* ScTiP2 (P4/mmm): OFR2 E_form -1.35 eV atom⁻¹